Computed values

formula & space group & theory & result \\
\hline
Li2AgSn & F-43m & G₀W₀@r²SCAN & G0W0 quasiparticle lifetime of electrons 2 eV above the Fermi level 12.2 fs; single-shot GW inelastic MFP of excited electrons at 2 eV 5.5 nm; single-shot GW inelastic MFP of excited electrons at 5 eV 2.7 nm; G0W0 hole lifetime at 2 eV 4.0 fs; inelastic scattering length of holes at 2 eV in the G0W0 approximation 2.5 nm \\
CsCl-type YAu & - & G₀W₀@r²SCAN & G0W0 quasiparticle lifetime of electrons 2 eV above the Fermi level 3.89 fs; single-shot GW inelastic MFP of excited electrons at 2 eV 1.9 nm; single-shot GW inelastic MFP of excited electrons at 5 eV 0.5 nm; G0W0 hole lifetime at 2 eV 2.7 fs; inelastic scattering length of holes at 2 eV in the G0W0 approximation 2.2 nm \\
monoclinic Ru$_3$Rh$_7$ & C2/m, #12 & G₀W₀@r²SCAN & G0W0 quasiparticle lifetime of electrons 2 eV above the Fermi level 3.5 fs; single-shot GW inelastic MFP of excited electrons at 2 eV 3.8 nm; single-shot GW inelastic MFP of excited electrons at 5 eV 2.3 nm; G0W0 hole lifetime at 2 eV 3.7 fs; inelastic scattering length of holes at 2 eV in the G0W0 approximation 1.7 nm \\
cubic Zr$_3$W$_3$N & Fd$\bar{3}$m, #227 & G₀W₀@r²SCAN & G0W0 quasiparticle lifetime of electrons 2 eV above the Fermi level 8.9 fs; single-shot GW inelastic MFP of excited electrons at 2 eV 1.9 nm; single-shot GW inelastic MFP of excited electrons at 5 eV 0.4 nm; G0W0 hole lifetime at 2 eV 4.6 fs; inelastic scattering length of holes at 2 eV in the G0W0 approximation 0.5 nm \\
cubic V$_2$MoRu & Fm$\bar{3}$m, #225 & G₀W₀@r²SCAN & G0W0 quasiparticle lifetime of electrons 2 eV above the Fermi level 6.0 fs; single-shot GW inelastic MFP of excited electrons at 2 eV 1.41 nm; single-shot GW inelastic MFP of excited electrons at 5 eV 1.3 nm; G0W0 hole lifetime at 2 eV 11.8 fs; inelastic scattering length of holes at 2 eV in the G0W0 approximation 4.8 nm \\
tetragonal GaSnBi & I4mm, #107 & G₀W₀@r²SCAN & G0W0 quasiparticle lifetime of electrons 2 eV above the Fermi level 9.2 fs; single-shot GW inelastic MFP of excited electrons at 2 eV 11.1 nm; single-shot GW inelastic MFP of excited electrons at 5 eV 2.4 nm; G0W0 hole lifetime at 2 eV 8.5 fs; inelastic scattering length of holes at 2 eV in the G0W0 approximation 8.7 nm \\
orthorhombic Sc$_3$ZrN$_4$ & Cmmm, #65 & G₀W₀@r²SCAN & G0W0 quasiparticle lifetime of electrons 2 eV above the Fermi level 6.5 fs; single-shot GW inelastic MFP of excited electrons at 2 eV 4.8 nm; single-shot GW inelastic MFP of excited electrons at 5 eV 1.0 nm \\
trigonal YAl$_2$Si$_2$ & P$\bar{3}$m1, #164 & G₀W₀@r²SCAN & G0W0 quasiparticle lifetime of electrons 2 eV above the Fermi level 7.9 fs; single-shot GW inelastic MFP of excited electrons at 2 eV 4.8 nm; single-shot GW inelastic MFP of excited electrons at 5 eV 1.33 nm; G0W0 hole lifetime at 2 eV 16.6 fs; inelastic scattering length of holes at 2 eV in the G0W0 approximation 9.0 nm \\